crystal	symmetry	case	theory	remark	result	lab value
titanium antimonide Ti3Sb	Pm-3m	(111) surface, t_film = 4.7 Å	PBEsol+DMFT	-	computed band gap 0.00 eV	bulk Ti3Sb (phase not stated): band gap = 0 eV (a metal, no gap)
Mg7Sb	P-6m2	Ag substituting for Mg (site 2 of 3), 1 in 42	PET-MAD-S 1.6 (machine-learned potential)	-	substitution energy -0.14 eV	-
yttrium tantalum nitride YTa3N6	P21/m	As replacing N (site 6 of 6), 1 in every 24 substituted	HSE06 hybrid DFT	doubtful: the cells may differ in a second way, such as a distortion that only some of them made, so their differences needn't come from the stated change	computed widest gap near the Fermi level 1.242 eV; computed gap between filled and empty levels 1.242 eV	-
chalcopyrite copper indium disulfide	-	Ta replacing In, 1 in every 8 substituted	r2SCAN meta-GGA	-	computed widest gap near the Fermi level 0.396 eV; computed gap between filled and empty levels 0.000 eV	undoped CuInS2 (chalcopyrite, I-42d): band gap = 1.5 eV
magnesium hafnium arsenide MgHfAs2	R-3m	(11-20) surface, t_film = 7.6 Å	r2SCAN meta-GGA	-	electron affinity 4.09 eV	-
ordered In0.25Ga0.25Al0.5Sb	Amm2	Zn replacing Ga (site 2 of 2), 1 in every 4 substituted	HSE06 hybrid DFT	-	substitution energy 0.73 eV	-
MnCo2Al4	R-3m	Hf substituting for Mn, 1 in 6	BEEF-vdW	doubtful: it includes the strain energy of another functional's geometry	substitution energy 0.64 eV	-
Sc5RhAu4	P4/mmm	-	r²SCAN+SOC	-	density of states within about 0.2 eV of the Fermi level 0.649 states/eV per atom	-
Al2PSb	I-42d	(110) surface, 4.1 Å film	HSE12	doubtful: it includes the strain energy of another functional's geometry	surface energy 0.62 J/m²	-
Pb4Se3Te	Imm2	(100) surface, 15.5 Å film	HISS+SOC	-	computed band gap 0.26 eV	-
actinium thallium iodide AcTlI	-	neutral I vacancy in a sheet, 24-atom supercell	HISS	-	computed widest gap near the Fermi level 0.378 eV; computed gap between filled and empty levels 0.378 eV; net spin moment of the cell 1 μB; largest spin moment on one atom 0.060 μB	-
scandium bismuth oxide ScBiO3	Pnma	(100) surface, t_film = 8.8 Å	N12-SX	-	computed smallest direct gap 3.450 eV	-